a single Pt adatom on W(100); r2SCAN+rVV10 (remark: this method missed its lab check on metal adatoms; the program warned about an electronic state; the slab's magnetism may be an artefact); E_ads (vs. isolated atom, negative = bound): -7.254 eV
isolated Pt adatom on Pt(111) biaxially stretched by 1.5%; GGA-PBEsol (remark: the same calculation in r2SCAN+rVV10 missed its lab check on metal adatoms); E_ads (vs. isolated atom, negative = bound): -5.162 eV
isolated Pt adatom on Cl-passivated Si(111) with one Cl per top-layer Si atom; HSE06+D3(BJ)//r2SCAN+rVV10 (remark: the same calculation in r2SCAN+rVV10 missed its lab check on metal adatoms; the adatom is metastable, as it's lower once it enters or rearranges the surface; it lies within the top layers, so is no ordinary adatom); E_ads (vs. isolated atom, negative = bound): -4.649 eV
one adsorbed Cu atom on an Zn(0001) substrate; RPBE (remark: the same calculation in r2SCAN+rVV10 missed its lab check on metal adatoms); E_ads (vs. isolated atom, negative = bound): -1.655 eV
one Co adatom on 0.25 ML C/Cu(111); GGA-PBEsol (remark: the same calculation in r2SCAN+rVV10 missed its lab check on metal adatoms; the adatom is metastable, as it's lower once it enters or rearranges the surface; functionals disagree on its spin; the added element's arrangement is assumed); E_ads (vs. isolated atom, negative = bound): -7.096 eV
one adsorbed Zr atom on an Ru(10-10) substrate; GGA-PBEsol (remark: the same calculation in r2SCAN+rVV10 missed its lab check on metal adatoms); E_ads (vs. isolated atom, negative = bound): -8.152 eV
one adsorbed Os atom on an Au(111) substrate; r2SCAN+rVV10 (remark: this method missed its lab check on metal adatoms); E_ads (vs. isolated atom, negative = bound): -3.604 eV
single F atom adsorbed on monolayer 1T-PtSe₂; r2SCAN+rVV10 (remark: not checked against measurements); E_ads (vs. isolated atom, negative = bound): -2.050 eV
Ti/Al(111) (single adatom, 3% biaxial tensile strain); RPBE (remark: the same calculation in r2SCAN+rVV10 missed its lab check on metal adatoms); E_ads (vs. isolated atom, negative = bound): -3.066 eV
a single Rh adatom on Zr(0001); r2SCAN+rVV10 (remark: this method missed its lab check on metal adatoms; the adatom is metastable, as it's lower once it enters or rearranges the surface; the slab's magnetism may be an artefact); E_ads (vs. isolated atom, negative = bound): -6.530 eV
one adsorbed Hf atom on an Rh(111) substrate; r2SCAN+rVV10 (remark: this method missed its lab check on metal adatoms; the slab's magnetism may be an artefact); E_ads (vs. isolated atom, negative = bound): -7.888 eV
one adsorbed O atom on an Ir(100) substrate; r2SCAN+rVV10 (remark: not checked against measurements); E_ads (vs. isolated atom, negative = bound): -4.965 eV
single Zn atom adsorbed on the pristine β-Si₃N₄(0001) surface; GGA-PBEsol (remark: the same calculation in r2SCAN+rVV10 missed its lab check on metal adatoms; the adatom is metastable, as it's lower once it enters or rearranges the surface; it lies within the top layers, so is no ordinary adatom; the surface is metastable, as it has a lower form); E_ads (vs. isolated atom, negative = bound): -2.112 eV